Simulation summary

At the LDA (VWN) level, ZrHfSi₂S₂ in Imma (remark: doubtful: it includes the strain energy of another functional's geometry) shows a ΔE_mix vs. P4/nmm ZrSiS and P4/nmm HfSiS of 0.350 meV per atom.

According to r2SCAN meta-GGA, Zr₃HfSi₄S₄ in I4mm (remark: doubtful: it includes the strain energy of another functional's geometry) has a ΔE_mix vs. P4/nmm ZrSiS and P4/nmm HfSiS of 0.430 meV per atom.